Computed values

r2SCAN predicts that interstitial Cu in Ca2Sb2O7 (Fd-3m) has a change in cell volume induced by one extra copper atom of 20.4 Å^3 and a change in total magnetic moment of the cell on adding one Cu atom of 0.00 μB. r2SCAN gives the Fe3SnGe (01-12) surface (R-3m) a workfunction of 4.56 eV. r2SCAN gives Gd5Si3O12N (P63/m) a heat of formation of -3.34 eV atom⁻¹. rev-vdW-DF2 gives germanium monoarsenide (R3m) a cell volume per atom of 24.4 A^3/atom. r2SCAN+rVV10 gives GeSi2O6 (P42/mnm) a total magnetic moment per atom of 0.00 μ_B/atom. r2SCAN predicts that Mg2Te3O8 (C2/c) has a volumetric mass density of 4.89 g/cm3, an E_hull (compound itself excluded from the hull) of -27 meV atom⁻¹ and an energy of cohesion of 4.28 eV atom⁻¹. r2SCAN+U+rVV10 predicts that LiCuO2 (C2/m) has a volumetric mass density of 4.68 g/cm3 and an E_hull (compound itself excluded from the hull) of 21 meV atom⁻¹. r2SCAN predicts that the TaNbCu2Al2 (1 1 1) surface (Amm2) has a surface energy of 2.38 J/m^2. r2SCAN+rVV10 gives SnONH (R3m) a volumetric mass density of 5.49 g/cm3, an E_hull (compound itself excluded from the hull) of 52 meV atom⁻¹ and an energy of cohesion of 4.14 eV atom⁻¹. r2SCAN predicts that the KNaLa2V2O8 (0 0 1) surface (P4/nmm) has an ionisation energy of 1.38 eV. r2SCAN predicts that HfW4N8 (P2/m) has a calculated Eg of 0.00 eV. r2SCANh predicts that ZrTa7V7WO40 (P1) has a calculated Eg of 3.52 eV. r2SCAN predicts that the Fe12CN2 (1 1 0) surface (C2/c) has a surface energy of 2.06 J/m^2. r2SCAN predicts that HgAl4 (P21/m) has an E_hull (compound itself excluded from the hull) of 34 meV atom⁻¹. the study of a defect (r2SCAN+rVV10, against HSE06's band edges) gives Li_Zn in Zn4Te3Se (P-43m) a formation energy of the defect with the Fermi level at mid-gap, under growth conditions that favour it of 0.01 eV. r2SCAN+rVV10 predicts that the beryllium difluoride (0001) surface (R-3m) (remark: may be polar) has a surface energy of 1.38 J/m^2. r2SCAN predicts that dilute-limit O incorporation in Sc8Hf6N9 (R-3m) has a solution energy of O on the N site of -7.61 eV, a ΔH_sol(O on N site) at saturation of -0.60 eV and a misfit volume of substitutional oxygen on the nitrogen sublattice of -1.8 Å^3. r2SCAN gives a neutral O vacancy in MnTi3O6 (R3) (O-rich) a defect formation enthalpy ΔHf of 5.93 eV. r2SCAN+U predicts that FeCrWO6 (P42nm) has a shear elastic modulus of 107 GPa and a Young modulus of 277 GPa. r2SCAN predicts that BeZnGe2As4 (P-42c) has a total magnetic moment per atom of 0.00 μ_B/atom. r2SCAN predicts that Co2NiBeSi4 (R-3m) has a shear elastic modulus of 98 GPa and a Young modulus of 251 GPa. r2SCAN gives Y2AlGeSi (Imm2) a total magnetic moment per atom of 0.00 μ_B/atom. r2SCAN predicts that LiHgBO3 (P-6) has a total magnetic moment per atom of 0.00 μ_B/atom. HSE06 predicts that Ac8Pd9Se12 (I-42d) has a calculated Eg of 1.26 eV.